Calculated properties

| formula | system | method | remark | result |
|---|---|---|---|---|
| near-interfacial V_O defect with one N atom added, a-HfO2 on a-SiO2 | 0.3 Å into the a-HfO2 from interface 1 | HISS | one site in one model; a metastable level in HSE06; the same calculation in HSE06 missed its lab check | E(+1/0) − EV, with EV of amorphous HfO2 2.06 eV; E(0/-1) − EV, with EV of amorphous HfO2 2.22 eV |
| As vacancy in the interfacial region between HfO2 and the In-terminated InAs(001) substrate | InAs side of interface 1 (upper cation-terminated (001) face, against HfO2), 8.1 Å deep, coordinated by 4 In | DFT-HSE06 | one site in one model; one charge is only metastable; this method missed its lab check | E(+2/+1) − EV, with EV of amorphous HfO2 2.34 eV; E_CBM(a-HfO2) − ε(+2/+1) 3.21 eV; defect transition level (+1/0) above EV of InAs 0.76 eV; CTL (+1/0) depth below the InAs CBM -0.51 eV; E(+1/0) − EV, with EV of amorphous HfO2 3.32 eV; E_CBM(a-HfO2) − ε(+1/0) 2.24 eV |